According to SevenNet-0+D3(BJ) (machine-learned potential), GaN₂Y (space group P3m1) (remark: doubtful: it relaxed to a cell whose proportions differ from the given one's by over 8%) has a C44 of 42.36 GPa, a Poisson's ratio (Voigt–Reuss–Hill average) of 0.387, a polycrystalline longitudinal elastic wave velocity vl of 5.634 km s⁻¹, a polycrystalline transverse sound velocity of 2.416 km s⁻¹ and a θD^el of 329.0 K.
At the Stillinger-Weber (force field) level, CdS₅Zn₄ (space group R3m) shows a C44 of 24.87 GPa, a Poisson's ratio (Voigt–Reuss–Hill average) of 0.336, a polycrystalline longitudinal elastic wave velocity vl of 5.260 km s⁻¹, a polycrystalline transverse sound velocity of 2.614 km s⁻¹ and a θD^el of 318.0 K.
According to SevenNet-l3i5 (machine-learned potential), LaCo3Si2 (space group P6/mmm) has a C44 of 69.33 GPa, a Poisson's ratio (Voigt–Reuss–Hill average) of 0.309, a polycrystalline longitudinal elastic wave velocity vl of 5.821 km s⁻¹, a polycrystalline transverse sound velocity of 3.060 km s⁻¹ and a θD^el of 416.9 K.
At the SevenNet-l3i5 (machine-learned potential) level, BiO₃Ti (space group R3m) shows a C44 of 41.83 GPa, a highest zone-center phonon frequency of the computed cell of 567.7 1/cm, a Poisson's ratio (Voigt–Reuss–Hill average) of 0.304, a polycrystalline longitudinal elastic wave velocity vl of 4.235 km s⁻¹, a polycrystalline transverse sound velocity of 2.246 km s⁻¹ and a θD^el of 316.0 K.